Computed values

Formula & Symmetry & System & Functional & Remark & Electron work function [eV] & experiment \\
\hline
Zr4CN & Cmmm & (010) surface, 15.3 Å film & GGA-PBE & - & 3.09 & - \\
TaN (tantalum nitride) & - & (11$\bar{2}$0) thin film, ~7 Å thick & GGA-PBE & - & 4.41 & - \\
HfNbS$_{4}$ & P2/m & isolated sheet, 2L & rev-vdW-DF2 & - & 5.70 & - \\
ordered MoS$_{0.25}$Se$_{0.25}$Te$_{1.5}$ & Pm & isolated sheet, layer count 1 & DFT-LDA & doubtful & 4.90 & - \\
YGa2 & - & (11-20) film, about 13 Å thick, with Si for the outermost Ga & WC & - & 4.10 & - \\
α-molybdenum disilicide & I4/mmm & (001) surface, thickness t = 3.9 Å & GGA-PBEsol & - & 4.43 & MoSi2 (I4/mmm): work function 4.5 eV \\
HfN (hafnium nitride) & P6$_{3}$/mmc & (10$\bar{1}$0) surface, thickness t = 10.8 Å & PW91 & - & 3.13 & HfN (Fm-3m): work function 3.7 eV \\
SrCu$_{2}$Sb$_{2}$ & P4/nmm & (110) surface, thickness t = 9.0 Å & r2SCAN meta-GGA & - & 4.08 & - \\
TaTiSi2 & - & (100) film, about 7 Å thick (on the ordered crystal's own axes), with Zr for the outermost Ti & GGA-PBE & - & 3.93 & - \\
Co2PtSi6 & P-3m1 & (10-10) surface, 13.2 Å film & GGA-PBEsol & - & 4.94 & - \\
B2 ruthenium aluminide & - & (110) surface, thickness t = 4.2 Å & r2SCAN meta-GGA & - & 4.73 & - \\
ordered Hf$_{0.5}$Zr$_{0.5}$H$_{2}$ & C2/m & (010) surface, thickness t = 7.0 Å & r2SCAN+rVV10 & - & 3.03 & - \\
TaNbCN & Cm & (010) surface, thickness t = 4.5 Å & r2SCAN meta-GGA & - & 4.14 & - \\
hcp technetium & - & (10$\bar{1}$0) surface, thickness t = 4.7 Å & r2SCAN meta-GGA & - & 4.50 & Tc (P63/mmc): work function 4.58 eV (polycrystal) \\
HfC (hafnium carbide) & - & (110) thin film, ~14 Å thick & revPBE & - & 3.44 & - \\
Si$_{2}$CGe & R3m & (11$\bar{2}$0) surface, thickness t = 6.8 Å & GGA-PBE & - & 4.47 & - \\
ordered Sn$_{0.5}$Ge$_{0.5}$ & P6$_{3}$/mmc & (10$\bar{1}$0) surface, thickness t = 7.1 Å & GGA-PBE & - & 4.30 & - \\
W$_{2}$MoSi$_{6}$ & C222 & (001) surface, thickness t = 19.9 Å & r2SCAN meta-GGA & - & 4.23 & - \\
TiSnSe & P3m1 & (11$\bar{2}$0) surface, thickness t = 8.4 Å & GGA-PBE & - & 4.35 & - \\
Pt$_{3}$Ge & C2/m & (010) surface, thickness t = 11.7 Å & GGA-PBEsol & - & 5.32 & - \\
PtSeTe & P3m1 & (11$\bar{2}$0) surface, thickness t = 5.9 Å & GGA-PBE & - & 4.99 & - \\
Ti$_{2}$Nb$_{3}$CN$_{4}$ & Immm & (010) surface, thickness t = 8.6 Å & GGA-PBEsol & - & 3.14 & - \\
Sc$_{2}$Pt$_{3}$Si$_{2}$ & Pbam & (010) surface, thickness t = 4.3 Å & GGA-PBEsol & - & 3.85 & - \\
LiSbSe$_{2}$ & - & substitutional Sn on the Sb site in a sheet, biaxial strain ε$_{∥}$ = +1%, Sn doping level 12.5% & GGA-PBEsol & doubtful & 4.75 & - \\
PdNi$_{3}$ & Pmmm & (110) surface, thickness t = 4.1 Å & GGA-PBEsol & - & 5.19 & - \\
SnSTe & P3m1 & isolated sheet, 3L & PBEsol+D3 & doubtful & 5.66 & - \\
MoRu & P$\bar{6}$m2 & (11$\bar{2}$0) surface, thickness t = 9.6 Å & GGA-PBE & - & 4.33 & - \\
CoFe & Cmme & (110) surface, thickness t = 9.1 Å & GGA-PBEsol & - & 4.53 & - \\
Ni$_{3}$Sn & Pmmn & (100) surface, thickness t = 8.4 Å & GGA-PBEsol & - & 4.84 & - \\
NiCdSn$_{2}$ & - & (10$\bar{1}$0) thin film, thickness: approx. 7 Å, indexing: ordered cell, substitution: Pb for outermost Sn & GGA-PBEsol & - & 4.00 & - \\
NiAl$_{2}$ & Immm & (001) surface, thickness t = 4.0 Å & r2SCAN meta-GGA & - & 4.20 & - \\
1T-titanium diselenide & - & isolated sheet, 2L & PBE+rVV10L & - & 5.36 & - \\